DFT results

Compound, Symmetry, Case, Method, Remark, Result
U2Cu4As5, I4/mmm, "(101) surface, 3.9 Å film", GGA-PBEsol, -, mean distance to the nearest neighbour 2.485 Å; distance between the film's outermost nuclei 3.509 Å; shortest distance between two atoms 2.339 Å
(0001)-oriented Mg2YAs2 surface, "P-3m1, trigonal", t_film = 13.7 Å, r²SCAN, -, mean distance to the nearest neighbour 2.672 Å; distance between the film's outermost nuclei 11.72 Å; shortest distance between two atoms 2.567 Å
(11-20)-oriented ScHfN surface, "P3m1, trigonal", t_film = 8.0 Å, r²SCAN, -, mean distance to the nearest neighbour 2.117 Å; distance between the film's outermost nuclei 6.524 Å; shortest distance between two atoms 2.005 Å
(11-20)-oriented Au3Ag3In2 surface, "P3m1, trigonal", t_film = 4.4 Å, GGA-PBEsol, -, mean distance to the nearest neighbour 2.775 Å; distance between the film's outermost nuclei 3.457 Å; shortest distance between two atoms 2.702 Å
(11-20)-oriented RaPbTeO6 surface, "P312, trigonal", t_film = 5.5 Å, HSE, -, mean distance to the nearest neighbour 1.977 Å; distance between the film's outermost nuclei 5.427 Å; shortest distance between two atoms 1.800 Å
(010)-oriented FeIr3Zn2 surface, "Cmmm, orthorhombic", t_film = 12.7 Å, GGA-PBEsol, -, mean distance to the nearest neighbour 2.558 Å; distance between the film's outermost nuclei 11.11 Å; shortest distance between two atoms 2.540 Å
Ca2PdAu, -, "film, in (010) orientation,, approximately 9 Å thick, indexed in the ordered unit cell, with Zn on the outermost Au sites", GGA-PBEsol, -, mean distance to the nearest neighbour 2.751 Å; height between the outermost atoms 6.762 Å; distance from a replaced site to the nearest atom of the rest of the film 2.598 Å
(101)-oriented PtAu4Cu5 surface, "P4/mmm, tetragonal", t_film = 11.0 Å, r²SCAN, -, mean distance to the nearest neighbour 2.581 Å; distance between the film's outermost nuclei 10.58 Å; shortest distance between two atoms 2.425 Å
(010)-oriented BaCaCdPAs surface, "Cmc2_1, orthorhombic", t_film = 8.6 Å, r²SCAN, -, mean distance to the nearest neighbour 2.803 Å; distance between the film's outermost nuclei 6.621 Å; shortest distance between two atoms 2.543 Å
(10-10)-oriented Fr2ThI6 surface, "P-3m1, trigonal", t_film = 7.3 Å, HSE, -, mean distance to the nearest neighbour 3.269 Å; distance between the film's outermost nuclei 4.872 Å; shortest distance between two atoms 3.044 Å
VPt4S3Se7, "Cm, monoclinic", "two-dimensional crystal, 2 monolayers", r²SCAN+D3(BJ), -, mean distance to the nearest neighbour 2.436 Å; height between the outermost atoms 8.848 Å; mean spacing of the layers 5.558 Å
BiAs3S6, "P2_1/m, monoclinic", "two-dimensional crystal, 1 monolayer", r²SCAN+D3(BJ), -, mean distance to the nearest neighbour 2.369 Å; height between the outermost atoms 9.416 Å; lattice constant a 3.637 Å; lattice constant b 12.79 Å
(10-10)-oriented Au2AgZn surface, "R-3m, rhombohedral", t_film = 8.4 Å, r²SCAN, "doubtful: the cells may differ in a second way, such as a distortion that only some of them made, so their differences needn't come from the stated change", mean distance to the nearest neighbour 2.650 Å; distance between the film's outermost nuclei 8.912 Å; shortest distance between two atoms 2.539 Å
(100)-oriented Cs2TiClBr5 surface, "I4mm, tetragonal", t_film = 7.5 Å, HSE, -, mean distance to the nearest neighbour 2.718 Å; distance between the film's outermost nuclei 7.177 Å; shortest distance between two atoms 2.318 Å
(100)-oriented Mg2ScCu surface, "I4/mmm, tetragonal", t_film = 8.9 Å, r²SCAN, -, mean distance to the nearest neighbour 2.747 Å; distance between the film's outermost nuclei 6.717 Å; shortest distance between two atoms 2.591 Å
RuPt2Au, R-3m, "(11-20) surface, 6.9 Å film", r²SCAN, -, mean distance to the nearest neighbour 2.632 Å; distance between the film's outermost nuclei 5.806 Å; shortest distance between two atoms 2.448 Å
NiAgIn2, Imm2, "(100) surface, 8.8 Å film", r²SCAN, -, mean distance to the nearest neighbour 2.598 Å; distance between the film's outermost nuclei 6.623 Å; shortest distance between two atoms 2.327 Å
(010)-oriented Ge2Bi2Se5 surface, "Cm, monoclinic", t_film = 5.7 Å, r²SCAN, -, mean distance to the nearest neighbour 2.582 Å; distance between the film's outermost nuclei 3.040 Å; shortest distance between two atoms 2.509 Å
(100)-oriented LuFe4Ge2 surface, "P4_2/mnm, tetragonal", t_film = 10.5 Å, GGA-PBEsol, -, mean distance to the nearest neighbour 2.373 Å; distance between the film's outermost nuclei 10.27 Å; shortest distance between two atoms 2.234 Å
(100)-oriented TlSe-type TlS surface, -, t_film = 11.5 Å, r²SCAN, -, mean distance to the nearest neighbour 2.752 Å; distance between the film's outermost nuclei 10.37 Å; shortest distance between two atoms 2.532 Å
(110)-oriented ZnInSn surface, "F-43m, cubic", t_film = 13.9 Å, r²SCAN, -, mean distance to the nearest neighbour 2.839 Å; distance between the film's outermost nuclei 11.97 Å; shortest distance between two atoms 2.791 Å
(010)-oriented Ca3Ga2Ge4 surface, "C2/m, monoclinic", t_film = 6.1 Å, r²SCAN, -, mean distance to the nearest neighbour 2.673 Å; distance between the film's outermost nuclei 4.452 Å; shortest distance between two atoms 2.451 Å
CoTi2S4, C2/m, "(001) surface, 10.2 Å film", r²SCAN, -, mean distance to the nearest neighbour 2.290 Å; distance between the film's outermost nuclei 9.649 Å; shortest distance between two atoms 2.200 Å
(001)-oriented tetragonal YNbO4 surface, "I4_1/a, tetragonal", t_film = 13.6 Å, HSE, -, mean distance to the nearest neighbour 1.926 Å; distance between the film's outermost nuclei 12.81 Å; shortest distance between two atoms 1.817 Å
(10-10)-oriented Na3Ba3AsSb2 surface, "P-62m, hexagonal", t_film = 21.6 Å, HSE, -, mean distance to the nearest neighbour 3.260 Å; distance between the film's outermost nuclei 20.38 Å; shortest distance between two atoms 3.147 Å
HfZrB4, P6/mmm, "(11-20) surface, 4.7 Å film", r²SCAN, -, mean distance to the nearest neighbour 2.005 Å; distance between the film's outermost nuclei 3.311 Å; shortest distance between two atoms 1.732 Å
Co2GaAl, -, "(110) film, about 8 Å thick, with In for the outermost Al", GGA-PBEsol, -, mean distance to the nearest neighbour 2.414 Å; height between the outermost atoms 7.074 Å; distance from a replaced site to the nearest atom of the rest of the film 2.580 Å
Rb2ZnGe, Cmcm, "(010) surface, 7.8 Å film", r²SCAN, -, mean distance to the nearest neighbour 2.893 Å; distance between the film's outermost nuclei 7.622 Å; shortest distance between two atoms 2.371 Å
ScRu2Ga2, P4/mbm, "(100) surface, 14.1 Å film", r²SCAN, -, mean distance to the nearest neighbour 2.565 Å; distance between the film's outermost nuclei 12.89 Å; shortest distance between two atoms 2.479 Å
(001)-oriented PdNi4 surface, "C2/m, monoclinic", t_film = 5.3 Å, GGA-PBEsol, -, mean distance to the nearest neighbour 2.427 Å; distance between the film's outermost nuclei 4.158 Å; shortest distance between two atoms 2.414 Å
(100)-oriented ZnInNO surface, "Pca2_1, orthorhombic", t_film = 5.9 Å, HSE, -, mean distance to the nearest neighbour 1.920 Å; distance between the film's outermost nuclei 4.446 Å; shortest distance between two atoms 1.868 Å
CoCl3, "R-3, rhombohedral", "two-dimensional crystal, 3 monolayers", r²SCAN+rVV10, -, mean distance to the nearest neighbour 2.237 Å; height between the outermost atoms 13.83 Å; mean spacing of the layers 5.647 Å